DFT results

When an In atom (with a share of the trapped electrons; neighbours O at 2.13, 2.22 and 2.32 Å; nearest metal Zn at 2.65 Å; 1.7 Å from the defect) at an O vacancy (charge 0; the missing O was bonded to 1 In and 2 Zn; nearest metals In at 1.7 Å, Zn at 1.7 Å, Zn at 2.9 Å, Ga at 3.1 Å and Ga at 3.3 Å) in a-InGaZnO₄ (low density, 5.24 g/cc) is calculated with LAK ΔSCF on r2SCAN geometries (remark: not checked against measurements; a learned potential made the glass), the core-level In 3d binding-energy shift (relative to its element's mean in the defect-free film) is -0.17 eV.